| compound | system | functional | remark | result |
|---|---|---|---|---|
| SiO adsorbed on Ru(0001) precovered with 15.7 Si per nm² | 1.02 nm² cell | RPBE//rev-vdW-DF2 | the same calculation in rev-vdW-DF2 missed its lab check on clean surfaces; the layer is metastable | adsorption energy (negative values indicate binding) -2.05 eV; E_ads − E_ads(clean surface), positive if weaker 0.09 eV |
| Rh(Me-amd)(CO)2 adsorbed on Si-terminated MnP-type RhSi(011) (axes b < a < c) | Me-amd: N,N'-dimethylacetamidinate | optB88-vdW//rev-vdW-DF2 | the same calculation in rev-vdW-DF2 missed its lab check; some starts fell apart, so it may be short-lived | adsorption energy (negative values indicate binding) -3.61 eV; formation energy relative to Rh(s), CH4(g), NH3(g), H2O(g) and H2(g) 5.24 eV |
| SiMe3(OMe) adsorbed on amorphous SiO2 with 2.1 OSiMe3 and 2.1 OH per nm² | coverage 0.69 × 10¹⁴ cm⁻², molecular state | ωB97M-V//r2SCAN+rVV10 | not checked against measurements; one small patch, and a learned potential made the glass | E_ads (negative for stable adsorption) -0.79 eV |
| SiH3CH3 adsorbed on Si-terminated ZrSi2(021) (axes c < a < b) | - | RPBE//rev-vdW-DF2 | the same calculation in rev-vdW-DF2 missed its lab check | adsorption energy (negative values indicate binding) 0.13 eV; reaction energy to form it from the gases CH4, SiH4 and H2 0.45 eV |